First-principles data

clean Si(001) 2×1, reaction PH3(g) → PH2* + H* (dissociative adsorption) at neighbouring atoms of two dimers in one row (bare Si and bare Si), periodic surface cell, 2.36 nm² by r2SCAN+rVV10 (remark: not checked against measurements) => adsorption energy prior to reaction, negative for binding -1.30 eV
hydroxylated (101) surface of α-cristobalite SiO₂, 4.9 OH nm⁻², all single silanols, reaction O-Hf(NEtMe)3* + H2O → O-Hf(NEtMe)2(OH)* + HNEtMe (co-reactant's ligand exchange; following O-H* + Hf(NEtMe)4 → O-Hf(NEtMe)3* + HNEtMe; the grafted Hf is bonded to one O and one OH of the surface), periodic surface cell, 1.63 nm² by rev-vdW-DF2//r2SCAN+rVV10 (remark: not checked against measurements) => adsorption energy prior to reaction, negative for binding -0.65 eV, E(separated products) − E(separated reactants) -0.60 eV